Calculated properties

Q: What does r2SCAN+rVV10 give for a 2-atom Pt cluster on TiN(111), with a full layer of NH in the places of the next N (lowest form found, unreacted with the surface) (remark: this method missed its lab check; rests on an intact structure that is metastable against reacting with the surface; an idealized termination)?
A: The −E<sub>form</sub> per atom of the adsorbed cluster, relative to isolated adatoms (positive = stable) is 0.81 eV, the single-atom removal energy, referenced to an isolated adatom on the surface is 1.62 eV, the E/atom above the bulk metal is 3.10 eV and the cohesive energy per atom of the adsorbed cluster, including its bonding to the surface, vs. free atoms (positive = bound) is 3.01 eV.

Task: estimate the r2SCAN+rVV10 result for Cu_3 on Si(111) terminated with 1 ML CH<sub>3</sub>, counted as one CH<sub>3</sub> per top Si atom (putative global minimum, unreacted with the surface) (remark: this method missed its lab check; an atom lies within the surface; may include a change of the surface itself; includes the cost of raising sunken adatoms to the surface).
Answer: −E<sub>form</sub> per atom of the adsorbed cluster, relative to isolated adatoms (positive = stable) -0.60 eV and single-atom removal energy, referenced to an isolated adatom on the surface -0.32 eV